Computed values

Formula, Symmetry, Theory, Total magnetic moment per atom [μ_B/atom]
KSiO2(OH), P21, r²SCAN+rVV10, 0.00
ScTiBeSi2, P4/mbm, r2SCAN, 0.00